Simulation summary

[DFT (PBEsol)] Sb3Se2 (No. 166): lowest optical-branch frequency at the BZ center (negative for an imaginary mode) = 43.86 cm⁻¹
[HSE06 hybrid DFT] Y3Sb2S (No. 164): formation energy per atom = -1.64 eV per atom
[HSE06 hybrid DFT] Ge3Si3C2 (No. 25), 4.5 GPa: lowest optical-branch frequency at the BZ center (negative for an imaginary mode) = 87.86 cm⁻¹
[DFT (PBEsol)] GaIn5As6 (No. 157): longitudinal sound velocity v_l (polycrystalline) = 4.105 km s⁻¹, transverse wave speed c_T in a polycrystalline solid = 2.216 km s⁻¹, θ_D^el = 244.9 K
[HSE06 hybrid DFT] AgLiB2S4 (No. 82): volume per atom = 15.4 Å³/atom
[DFT-LDA] Cd4SSeTe2 (No. 160): volume per atom = 29.6 Å³/atom
[r2SCAN meta-GGA] GaIn4N3As2 (No. 160): volume per atom = 19.2 Å³/atom
[HSE06 hybrid DFT] BeMg4Se5 (I-4), on the lattice of BeCd4Se5: calculated minimum direct energy gap = 3.404 eV
[r2SCAN meta-GGA] Ti2VSiC4 (No. 156), -1.5% strain along the [11-20] axis, no transverse cell relaxation: near-Fermi-level density of states (DOS, window half-width ≈ 0.2 eV) = 0.319 states/eV per atom, energy relative to the unstrained structure = 2.696 meV atom⁻¹, uniaxial stress (tension positive) = -4.920 GPa
[DFT (PBEsol)] Al6CoLa (No. 123): formation energy per atom = -0.38 eV per atom
[r2SCAN meta-GGA] MoNbB2 (No. 26): resistivity ρ at 300 K = 25.6 μΩ-cm
[r2SCAN meta-GGA] Al5Ag3 (No. 10): resistivity ρ at 300 K = 7.6 μΩ-cm
[DFT (PBEsol)] Ba5S4Se (No. 12): bulk modulus = 45 GPa
[optB86b-vdW] SnGeO4 (No. 47), uniaxial [100] strain of +1.5%: calculated band gap = 0.92 eV
[r2SCAN+D3(BJ)] Si2Sb2Te5Se (P1): volume per atom = 31.4 Å³/atom
[HSE06 hybrid DFT] BiIn4Cu2SbTe4 (No. 21): calculated band gap = 0.32 eV
[SevenNet-0+D3(BJ) (machine-learned potential)] NaGaGe (P63/mmc) (remark: doubtful: it relaxed to a cell whose proportions differ from the given one's by over 8%): formation energy per atom = -0.16 eV per atom
[PET-MAD-S 1.6 (machine-learned potential)] Al2CuPt3 (No. 156), ε_biax = +2.4% in the (0001) plane: volume per atom = 15.2 Å³/atom
[rVV10] Bi2S2BrI (No. 25) (remark: doubtful: it relaxed to a cell whose proportions differ from the given one's by over 8%): formation energy per atom = -0.67 eV per atom
[HSE06 hybrid DFT] Ru3Zr2Hf (No. 123), uniaxial [001] strain of -1.5%: near-Fermi-level density of states (DOS, window half-width ≈ 0.2 eV) = 0.181 states/eV per atom, energy relative to the unstrained structure = 4.471 meV atom⁻¹, uniaxial stress (tension positive) = -5.691 GPa
[HSE06 hybrid DFT] Ga2AlMo3Sb3 (No. 42): near-Fermi-level density of states (DOS, window half-width ≈ 0.4 eV) = 0.080 states/eV per atom, mixing energy relative to MoAlSb and MoGaSb in the I4mm structure = 1.317 meV atom⁻¹
[PET-MAD-S 1.6 (machine-learned potential)] PbIn2 (No. 12): formation energy per atom = 0.01 eV per atom
[r2SCAN meta-GGA] ZnCu3O4 (No. 215): formation energy per atom = -0.76 eV per atom
[r2SCAN meta-GGA] Ga3InAs4 (No. 25): formation energy per atom = -0.42 eV per atom
[r2SCAN meta-GGA] Al3PAsSb (P3m1): average electron effective mass = 0.34 mₑ
[DFT (PBEsol)] NiFe2Hf3 (No. 123), uniaxial [100] strain of +3%: lowest optical-branch frequency at the BZ center (negative for an imaginary mode) = 60.12 cm⁻¹
[r2SCAN meta-GGA] Al5P2As2Bi (R3m): volume per atom = 23.5 Å³/atom
[PET-OMAD-S (machine-learned potential)] PbMg4TeS2Se2 (Cm): VRH shear modulus G = 30.13 GPa, polycrystalline Young's modulus (Hill) = 75.96 GPa, ω_max(Γ) of the simulation cell = 298.1 cm⁻¹, mixing energy relative to PbMg4S3Se2 and PbMg4Te3Se2 in the C2/m structure = 8.151 meV atom⁻¹, Poisson's ratio (Voigt–Reuss–Hill average) = 0.261, longitudinal sound velocity v_l (polycrystalline) = 4.349 km s⁻¹
[r2SCAN meta-GGA] Al3BP4 (No. 115): lowest optical-branch frequency at the BZ center (negative for an imaginary mode) = 121.1 cm⁻¹, directionally averaged lattice thermal conductivity κ_L at 300 K = 41.78 W/(m·K), phonon thermal conductivity perpendicular to the c-axis at 300 K = 43.70 W/(m·K), lattice contribution to the c-axis thermal conductivity at 300 K = 37.93 W/(m·K), average lattice thermal conductivity of the isotopically pure crystal at 300 K = 42.01 W/(m·K)
[r2SCAN+D4] Zn3Hg3SeTe5 (Pmm2): directionally averaged hole effective mass (harmonic mean) = 0.102 mₑ
[HLE17] SnCuAu2 (No. 6) (remark: doubtful): mean Fermi velocity ⟨v_F⟩ = 9.319 10⁵ m/s
[DFT (PBEsol)] ZrAuGa (P63mc) (remark: without LO-TO splitting): highest Γ-point phonon frequency = 217 cm⁻¹